Calculations on Cs$_2$LiFeBr$_6$ (#225) with HSE06 yield a calculated band gap of 2.31 eV.

With r2SCAN+rVV10, we obtain for NbNi$_2$Te$_3$ (#11) a states at the Fermi level of 0.42 per eV per atom.

Calculations on LaMg$_4$Ag$_5$ (#123) with r2SCAN yield a width of hyperbolic range of 0.00 eV and a mean interband ε2 from 800 to 2500 nm of 37.

With r2SCAN, we obtain for Mn3RuS6 (R-3) an electrons per atom (filled shells, Mn 3d) of 5.3, a band centre from the Fermi level (filled shells, Mn 3d) of -3.65 eV, an electrons per atom (filled shells, Ru 4d) of 6.9, a band centre from the Fermi level (filled shells, Ru 4d) of -2.78 eV, an electrons per atom (filled shells, S 3p) of 4.6 and a band centre from the Fermi level (filled shells, S 3p) of -3.94 eV.

With r2SCAN, we obtain for Pt$_5$Cu$_6$Ag (#65) a field gradient Vzz (Ag) of 6.08 ×10²¹ V/m² and a field gradient's asymmetry (Ag) of 0.29.

With r2SCAN, we obtain for TaW$_2$MoB$_4$ (#25) a reflectance (450 nm) of 51 %, a reflectance (550 nm) of 54 %, a reflectance (633 nm) of 57 % and a reflectance (650 nm) of 59 %.

With r2SCAN, we obtain for MgTeO4 (Pnc2) an electrons per atom (filled shells, Te 5s) of 0.7, a band centre from the valence band top (filled shells, Te 5s) of -9.76 eV, an electrons per atom (filled shells, Te 5p) of 1.3, a band centre from the valence band top (filled shells, Te 5p) of -5.68 eV, an electrons per atom (filled shells, O 2p) of 5.1 and a band centre from the valence band top (filled shells, O 2p) of -2.54 eV.

Calculations on Fe$_2$Zn$_3$ (#139) with r2SCAN yield a colour CIELAB (L*) of 78, a colour CIELAB (a*) of 4, a colour CIELAB (b*) of 4 and a colour CIELAB (C*) of 6.

With r2SCAN+rVV10, we obtain for Sc$_5$GeBi$_4$ (#87) a permittivity at 633 nm (ε1) of 8.1 and a permittivity at 633 nm (ε2) of 14.

Calculations on La$_2$MgPt$_4$Si$_3$ (#115) with r2SCAN yield a plasma frequency of 3.93 eV, a rms Fermi velocity of 5.33 ×10⁵ m/s, a resistivity times mean free path of 17.7 ×10⁻¹⁶ Ω m², a lowest plasma frequency of 2.21 eV, a highest plasma frequency of 4.55 eV and a resistivity times mean free path along best axis of 13.3 ×10⁻¹⁶ Ω m².

With r2SCAN shifted to the HSE06 gap, we obtain for Rb$_3$KRu$_2$O$_8$ (#164) a calculated onset above band gap of 0.06 eV, an onset of direct absorption at 10 per μm of 2.84 eV, a direct absorption at 589 nm of 0.00 per μm and an efficiency of an ideal solar cell 0.5 μm thick by direct absorption of 5.9 %.

Calculations on Fe$_2$Ir (#12) with r2SCAN yield a states at Fermi level with spin-orbit coupling of 0.66 per eV per atom and a cohesive energy with spin-orbit coupling of 5.30 eV/atom.